Crystal & Space group & Method & Result \\
\hline
Cl1 H4 Rb5 & Immm, no. 71 & LDA (VWN) & theoretical smallest direct gap 2.870 eV \\
ordered K$_{0.5}$Li$_{0.5}$BO$_2$ & I$\bar{4}$, no. 82 & DFT-PBEsol & mean electronic relative permittivity 3.047; long-wavelength refractive index (mean over directions) 1.745; birefringence (extraordinary less ordinary index) -0.011 \\